The (010) surface of La$_{2}$ZnO$_{4}$ (space group C2/m, no. 12) (top layer La$_{2}$ZnO$_{4}$, then La$_{2}$ZnO$_{4}$, from the bulk band edges) was studied in HSE06 hybrid DFT, where its electron affinity equals 0.6 eV.
The (010) surface of potassium plumbite (space group P$\bar{1}$, no. 2) (top layer Pb, then K, from the bulk band edges) was studied in HSE06 hybrid DFT, where its electron affinity equals 1.2 eV.
The (0001) surface of SrMnIrO6 (space group P312) (ending in half a plane of Sr over 3 O, from the bulk band edges) was studied in r²SCAN+U, where its electron affinity equals 2.8 eV.
Within r2SCAN meta-GGA, the (010) surface of cadmium diphosphide (space group Pna2$_{1}$, no. 33) (top layer P, then Cd, from the bulk band edges) is found to have an electron affinity of 3.6 eV.
Within r2SCAN meta-GGA, the (001) surface of AgMn(PO4)2 (space group C2/m) (ending in half a plane of Ag over O, from the bulk band edges) is found to have an electron affinity of 6.1 eV.
The (111) surface of half-Heusler TbNiSb (space group F-43m) (ending in Sb over Ni, from the bulk band edges) was studied in r2SCAN meta-GGA (remark: 4f levels left out), where its electron affinity equals 4.7 eV.
The (010) surface of CsBeAsO$_{4}$ (space group Pna2$_{1}$, no. 33) (top layer O, then Cs, O and Be, from the bulk band edges) was studied in r2SCAN meta-GGA, where its electron affinity equals 0.9 eV.
Within HSE06 hybrid DFT, the (110) surface of YAgHfS$_{4}$ (space group Imma, no. 74) (top layer a half layer of Ag, then S, from the bulk band edges) is found to have an electron affinity of 4.2 eV.
The (13-1) surface of AgBS2 (space group C2/c) (ending in S over B, from the bulk band edges) was studied in HSE06 hybrid DFT, where its electron affinity equals 3.3 eV.
The (10-11) surface of NiAs2O6 (space group P-31m) (ending in O over O and As, from the bulk band edges) was studied in HSE06 hybrid DFT, where its electron affinity equals 4.5 eV.
Within r²SCAN+U, the (121) surface of La$_{3}$VO$_{5}$(OH)$_{3}$ (space group P2$_{1}$/m, no. 11) (top layer H (out of VO$_{2}$H), then O (out of O$_{2}$H), OH (out of O$_{2}$H), 4 O, VO$_{2}$ (out of VO$_{2}$H) and 3 La, from the bulk band edges) is found to have an electron affinity of 1.9 eV.
The (010) surface of Mg3Fe4V6O24 (space group P-1) (ending in O (out of FeO3) over FeO2 (out of FeO3) and V, from the bulk band edges) was studied in r²SCAN+U, where its electron affinity equals 5.1 eV.
The (110) surface of GaCrSnO6 (space group P42nm) (ending in O over 2 O, from the bulk band edges) was studied in r2SCAN meta-GGA, where its electron affinity equals 6.5 eV.
The (010) surface of Gd$_{2}$Cu(SO$_{4}$)$_{2}$(TeO$_{3}$)$_{2}$ (space group P$\bar{1}$, no. 2) (top layer O, then O and GdSO$_{2}$Te, from the bulk band edges) was studied in HSE06 hybrid DFT, where its electron affinity equals 3.9 eV.
The (100) surface of Na$_{3}$GaS$_{3}$ (space group P2$_{1}$/c, no. 14) (top layer S, then Na, from the bulk band edges) was studied in r2SCAN meta-GGA, where its electron affinity equals 1.9 eV.
Within r2SCAN meta-GGA, the (100) surface of InNbF6 (space group Fm-3m) (ending in F over InNbF4, from the bulk band edges) is found to have an electron affinity of 4.1 eV.